First-principles data

[self-consistent phonons (a learned potential corrected by r²SCAN, on DFT's structure as the potential relaxed it when warm)] zinc molybdenum oxide ZnMo₂O₇ in P1, no. 1, temperature: 300: static ω_min in the supercell (SCPH, r2SCAN-corrected ML potential, T = 300 K) = 40 1/cm, SCPH static frequency of the lowest cell-doubling phonon at 300 K with an r2SCAN-corrected MLIP = 45 1/cm, static-limit frequency of the softest q = 0 optical phonon at 300 K from SCPH with a machine-learned force field corrected to r²SCAN = 111 1/cm, static frequency of the softest zone-centre optic mode, when that mode is polar, from SCPH at 300 K using an r²SCAN-corrected interatomic potential = 111 1/cm, σ^A (300 K, SCPH, r²SCAN-corrected MLIP, incl. zero-point motion) = 0.23, V(300 K) from SCPH with an ML potential corrected to r²SCAN = 13.07 Å³ per atom